First-principles data

3C-SiC (F-43m), O on C's site, charge +1, 1 unpaired electron, no free-carrier scattering by HSE06 (partly with r2SCAN force constants) + T-matrix and Boltzmann transport (remark: the same calculation in r2SCAN missed its lab check on dopants that give free carriers; the defect's scattering is probably a little low; leaves out scattering by the defect's spin or reorientation) -> lattice heat conductivity for 1 × 10¹⁷ defects per cubic centimetre at 300 K 539 W/mK, κ_lat(300 K) at a defect concentration of 1×10¹⁸ cm⁻³ 521 W/mK, phonon contribution to the thermal conductivity at 300 K with 1 × 10¹⁹ defects per cm³ 447 W/mK, phononic thermal conductivity at 300 K with 1 × 10²⁰ defects per cubic centimeter 280 W/mK, κ_ph (T = 300 K, n_def = 1 × 10²¹ cm⁻³) 114 W/mK
wurtzite AlN (P63mc), interstitial Cl, charge +1, no free-carrier scattering, 1e20 defects/cm³, averaged over directions by HSE06 (partly with r2SCAN force constants) + T-matrix and Boltzmann transport (remark: the same calculation in r2SCAN missed its lab check on dopants that give free carriers; the defect's scattering is probably a little low) -> lattice thermal conductivity at 300 K with a boundary scattering length of 20 nm 26.2 W/mK, lattice thermal conductivity at 300 K with a boundary scattering length of 100 nm 50.1 W/mK, lattice thermal conductivity at 300 K with a boundary scattering length of 1000 nm 79.1 W/mK
cubic diamond (C), point defect Se(C), 1 × 10²⁰ neutral defects per cubic centimeter by r2SCAN + T-matrix and Boltzmann transport (remark: this method missed its lab check) -> lattice thermal conductivity at 300 K with a boundary scattering length of 20 nm 56.4 W/mK, lattice thermal conductivity at 300 K with a boundary scattering length of 100 nm 129 W/mK, lattice thermal conductivity at 300 K with a boundary scattering length of 1000 nm 203 W/mK
hexagonal GaN, point defect Fe(Ga), orientation-averaged, defect charge +1, spin moment 4 μ_B, concentration 1·10²⁰ cm⁻³, neglecting scattering by free electrons and holes by r2SCAN + T-matrix and Boltzmann transport (remark: this method missed its lab check on dopants that give free carriers; leaves out scattering by the defect's spin or reorientation; sensitive to a small gap between the defect's levels) -> κ_lat at 300 K with the defects modeled as pure mass disorder 222 W/mK